PBEsol predicts that Cu2SnS3 [Cc] (+2% biaxial strain in the (001) plane) has a longest distance from Cu to its first shell of neighbours of 2.325 Å and a strain normal to the (001) plane of -1.571 %.
PBE gives SnCu3 [Pmmn] (-0.8% biaxial strain in the (001) plane) a longest distance from Cu to its first shell of neighbours of 3.066 Å and a strain normal to the (001) plane of 1.159 %.
PBE gives CuInAl [Amm2] (+1.5% uniaxial strain along [100]) a longest distance from Cu to its first shell of neighbours of 2.840 Å and a mean transverse strain of -0.526 %.
PBE predicts that InCuAu [Cmcm] (+2% biaxial strain in the (001) plane) has a longest distance from Cu to its first shell of neighbours of 2.848 Å and a strain normal to the (001) plane of -2.132 %.